DFT results

α-Li$_{4}$Zn(PO$_{4}$)$_{2}$ / r2SCAN+U / Λ$_{50}$ (r2SCAN+U phonon BTE, 300 K) 86.1 nm / r2SCAN+U BTE 4ph share of heat-carrying phonon scattering at T = 300 K 9.0 %
GdMoO$_{4}$Cl [C2/m] / r2SCAN+U / Λ$_{50}$ (r2SCAN+U phonon BTE, 300 K) 14.7 nm / r2SCAN+U BTE 4ph share of heat-carrying phonon scattering at T = 300 K 22.0 %
CrP$_{2}$O$_{7}$ [P2$_{1}$] / r2SCAN+U / Λ$_{50}$ (r2SCAN+U phonon BTE, 300 K) 19.2 nm / r2SCAN+U BTE 4ph share of heat-carrying phonon scattering at T = 300 K 17.8 % / gain in phonon thermal conductivity at 300 K with a single isotope per element (r2SCAN with a Hubbard U) 0.13 %
SrMgV(PO$_{4}$)$_{2}$ [P$\bar{1}$] / r2SCAN+U / Λ$_{50}$ (r2SCAN+U phonon BTE, 300 K) 24.6 nm / r2SCAN+U BTE 4ph share of heat-carrying phonon scattering at T = 300 K 10.9 %
tetragonal copper(II) chromite [I4$_{1}$/amd] / r2SCAN+U / Λ$_{50}$ (r2SCAN+U phonon BTE, 300 K) 18.1 nm / r2SCAN+U BTE 4ph share of heat-carrying phonon scattering at T = 300 K 16.1 % / gain in phonon thermal conductivity at 300 K with a single isotope per element (r2SCAN with a Hubbard U) 0.52 %
HfV$_{2}$O$_{6}$ [C2/m] / r2SCAN+U / Λ$_{50}$ (r2SCAN+U phonon BTE, 300 K) 36.7 nm / r2SCAN+U BTE 4ph share of heat-carrying phonon scattering at T = 300 K 8.9 %
SrCaCu2O4 [P4/mmm] / r2SCAN+U / Λ$_{50}$ (r2SCAN+U phonon BTE, 300 K) 11.3 nm / r2SCAN+U BTE 4ph share of heat-carrying phonon scattering at T = 300 K 8.6 % / normalised phonon thermal conductivity κ$_{ph}$/κ$_{ph}$,bulk at grain size d = 50 nm and T = 300 K (r2SCAN+U) 67.5 %
Mn3O2F4 [P42/mnm] / r2SCAN+U / Λ$_{50}$ (r2SCAN+U phonon BTE, 300 K) 19.5 nm / r2SCAN+U BTE 4ph share of heat-carrying phonon scattering at T = 300 K 7.4 %
ZnCoFe$_{4}$O$_{8}$ [F$\bar{4}$3m] / r2SCAN+U / Λ$_{50}$ (r2SCAN+U phonon BTE, 300 K) 187.2 nm / r2SCAN+U BTE 4ph share of heat-carrying phonon scattering at T = 300 K 4.6 % / normalised phonon thermal conductivity κ$_{ph}$/κ$_{ph}$,bulk at grain size d = 50 nm and T = 300 K (r2SCAN+U) 30.8 %
Cu$_{11}$V$_{6}$O$_{26}$ [P$\bar{1}$] / r2SCAN+U / Λ$_{50}$ (r2SCAN+U phonon BTE, 300 K) 21.7 nm / r2SCAN+U BTE 4ph share of heat-carrying phonon scattering at T = 300 K 17.3 % / normalised phonon thermal conductivity κ$_{ph}$/κ$_{ph}$,bulk at grain size d = 50 nm and T = 300 K (r2SCAN+U) 76.7 %
chromium antimonate (CrSbO$_{4}$) [Cmmm] / r2SCAN+U / Λ$_{50}$ (r2SCAN+U phonon BTE, 300 K) 94.1 nm / r2SCAN+U BTE 4ph share of heat-carrying phonon scattering at T = 300 K 4.0 %
MnSb$_{2}$O$_{4}$ [P4$_{2}$/mbc] / r2SCAN+U / Λ$_{50}$ (r2SCAN+U phonon BTE, 300 K) 14.1 nm / r2SCAN+U BTE 4ph share of heat-carrying phonon scattering at T = 300 K 21.5 % / gain in phonon thermal conductivity at 300 K with a single isotope per element (r2SCAN with a Hubbard U) 0.69 %